[HSE06] zirconium vanadium oxide Zr11VO24 (No. 25): computed band-gap energy = 3.1 eV
[HSE06] cesium magnesium vanadium chloride CsMgVCl6 (No. 5): computed band-gap energy = 3.0 eV
[HSE06] BaCu(CO3)2 (P-1): computed band-gap energy = 3.9 eV
[HSE06] lanthanum copper oxide La6Cu6O17 (No. 12): computed band-gap energy = 0.0 eV
[r²SCAN] sodium lithium zirconium sulfide NaLi3Zr2S6 (No. 12): computed band-gap energy = 1.6 eV
[HSE06] GaSiPS (No. 156): computed band-gap energy = 1.7 eV
[HSE06] Cs4PoS (P4/mmm): computed band-gap energy = 2.3 eV
[HSE06] Li2V3WN6 (C2/m): computed band-gap energy = 0.0 eV
[HSE06] K4BiPu3S8 (R-3m): computed band-gap energy = 2.6 eV
[r²SCAN] cubic KSbO3: computed band-gap energy = 2.8 eV
[HSE06] bismuth tin selenide Bi4SnSe7 (No. 164): computed band-gap energy = 0.7 eV
[HSE06] bismuth platinum telluride BiPt2Te2 (No. 194): computed band-gap energy = 0.0 eV
[r2SCAN+rVV10] sodium thallium cadmium chloride NaTlCdCl6 (No. 163): computed band-gap energy = 2.8 eV
[r2SCAN+rVV10] C22H34O4 (P-1): computed band-gap energy = 4.7 eV
[HSE06] V3WSe8 (Cm): computed band-gap energy = 0.7 eV
[HSE06] potassium actinium osmium oxide K3AcOs2O9 (No. 164): computed band-gap energy = 0.0 eV
[HSE06] lithium bismuth indium selenide Li2BiInSe4 (No. 10): computed band-gap energy = 1.1 eV
[HSE06] palladium niobium selenide PdNb4Se8 (No. 194): computed band-gap energy = 0.0 eV
[HSE06] NaCoH2BP2O9 (P21/c): computed band-gap energy = 4.9 eV
[r²SCAN] sodium osmium fluoride Na2OsF6 (No. 162): computed band-gap energy = 0.7 eV
[HSE06] silver magnesium cobalt fluoride AgMgCo2F8 (No. 38): computed band-gap energy = 0.9 eV
[HSE06] YPu2Br6 (C2/m): computed band-gap energy = 0.0 eV
[r²SCAN] Mg3Au4 intermetallic (No. 148): computed band-gap energy = 0.0 eV
[r²SCAN] Ag3Sn intermetallic (No. 139): computed band-gap energy = 0.0 eV; vs expt.: Ag3Sn (Pmmn): band gap = 0 eV (a metal, no gap)